Computed values

hexagonal Mg4Zn3 [No. 176] was studied in r²SCAN, where its field gradient Vzz (Zn) equals 2.26 ×10²¹ V/m², its field gradient's asymmetry (Zn) equals 0.27, its quadrupole coupling size (Zn) equals 6.66 MHz and its highest NQR line (Zn) equals 1.97 MHz. Within r²SCAN+rVV10, Fr2TlAuCl6 [Fm-3m] is found to have a mean interband ε2 from 800 to 2500 nm of 8.1. monoclinic YAg2SbS4 [No. 10] was studied in r²SCAN, where its elastic constant (C46) equals -8.8 GPa. Within r²SCAN, trigonal Sr6Rh2Au [No. 162] is found to have a volume of 37.9 Å³ per atom. triclinic NaCu2UCl8 [No. 2] was studied in r²SCAN+U, where its volume equals 26.6 Å³ per atom. Within r²SCAN shifted to the HSE06 gap, orthorhombic strontium sulphite [No. 62] is found to have a refractive index at 589 nm (along a) of 1.73, a refractive index at 589 nm (along b) of 1.79 and a refractive index at 589 nm (along c) of 1.77. orthorhombic Na2In [No. 20] was studied in r²SCAN, where its bulk modulus equals 17 GPa. orthorhombic Co7Ni5 [No. 25] was studied in r²SCAN, where its plasma frequency equals 6.17 eV, its rms Fermi velocity equals 3.94 ×10⁵ m/s, its resistivity times mean free path equals 8.01 ×10⁻¹⁶ Ω m², its lowest plasma frequency equals 5.71 eV, its highest plasma frequency equals 6.91 eV and its resistivity times mean free path along best axis equals 5.46 ×10⁻¹⁶ Ω m². Within r²SCAN+rVV10, monoclinic La4CTe2S [No. 10] is found to have a unscreened plasma energy of free electrons of 2.38 eV, a least unscreened plasma energy over polarisations of 1.64 eV, a lowest plasmon of 13.67 eV, a sunlight absorbed by an opaque piece of 67 %, a daylight through a 10 nm film of 66 % and a width of hyperbolic range of 0.00 eV. Within r²SCAN, ThRu2Si2 [I4/mmm] is found to have a bulk modulus of 175 GPa. Co2PtTe6 [P-31m] was studied in r²SCAN+rVV10, where its shear modulus equals 25.7 GPa, its Young's modulus equals 67.0 GPa, its Poisson ratio equals 0.30, its density equals 8.53 g/cm³, its hydrostatic bulk modulus equals 48.6 GPa and its universal anisotropy index equals 1.6. Within r²SCAN, Y2Cu3Al [Fmmm] is found to have an absorption of a small sphere in water (400 to 700 nm) of 37 μm²/μm³ and an absorption of a small sphere in water (700 to 1350 nm) of 3.7 μm²/μm³. tetragonal YbYV2O8 [No. 119] was studied in HSE, where its calculated band gap equals 4.49 eV. ZnNiPuO6 [C2/c] was studied in r²SCAN+U, where its volume equals 11.2 Å³ per atom. monoclinic Cs2SnAs2Se9 [No. 4] was studied in r²SCAN+rVV10, where its band centre from the valence band top (filled shells, As 4s) equals -10.86 eV, its electrons per atom (filled shells, As 4p) equals 2.9, its electrons per atom (filled shells, Se 4p) equals 4.4 and its band centre from the valence band top (filled shells, Se 4p) equals -2.62 eV. orthorhombic bismuth fluoride [No. 63] was studied in HSE, where its calculated least direct gap equals 6.40 eV, its calculated band gap with spin-orbit coupling equals 5.52 eV and its calculated least direct gap with spin-orbit coupling equals 5.52 eV.